First-principles data

## ordered InSe0.5S0.5, atomically thin sheet
HSE06@PBE results
remark: doubtful
IP: 6.53 eV